Simulation summary

wz-AlN with a cation-site Dy concentration of 4.17%, zero stress, one Al<sub>46</sub>Dy<sub>2</sub>N<sub>48</sub> SQS supercell, coherent switching path through the planar layered-hexagonal structure / DFT-PBEsol (remark: the same calculation in r2SCAN+rVV10 missed its lab check; real films switch at far lower fields) / intrinsic coercive field from max. dE/dP along the path, forward switching: 26.5 MV/cm / intrinsic coercive field from the maximum slope of the switching path, backward: 26.5 MV/cm